hexagonal dinickel phosphide; PBE+D3; E_form: -0.57 eV/atom [observed: formation enthalpy = -184.9 kJ/mol (hexagonal, 298 K)]